DFT results

Task: estimate the r2SCAN-D4//ωB97X-D3(BJ) result for gaseous AlH(NH2)2 (name: diamidohydridoaluminium) (remark: this method's mean absolute error is over its lab check's limit).
Answer: vertical ionization energy 8.89 eV

Q: What does PBE0-D3(BJ)//ωB97X-D3(BJ) give for gaseous HfCp2(OH)2 (name: bis(cyclopentadienyl)dihydroxohafnium) (remark: not checked against measurements)?
A: The vertical ionization energy is 8.12 eV and the adiabatic ionisation energy is 7.59 eV.

Q: What does ωB97M-V//ωB97X-D3(BJ) give for gaseous GaCl2(OMe) (name: dichloro(methoxo)gallium) (remark: not checked against measurements)?
A: The vertical ionization energy is 10.80 eV, the adiabatic ionisation energy is 10.00 eV, the electron affinity at the fixed neutral geometry is 0.07 eV, the AEA is 1.53 eV and the VDE of the anion is 3.09 eV.

Task: estimate the B2GP-PLYP-D3(BJ)//ωB97X-D3(BJ) result for gaseous SnMe(NH2)3 (name: triamido(methyl)tin) (remark: not checked against measurements).
Answer: vertical ionization energy 8.85 eV and adiabatic ionisation energy 8.20 eV